Calculated properties

MGGAC predicts that Zn4La4SiGe3 (Imm2) has a D(E) averaged from about 0.4 eV below to about 0.4 eV above EF of 0.561 states/eV per atom.
BEEF-vdW gives Ca2Cu2CoO2S2 (I4/mmm) a D(E) averaged from about 0.4 eV below to about 0.4 eV above EF of 0.379 states/eV per atom and a spin polarization ratio near the Fermi energy of -76.28 %.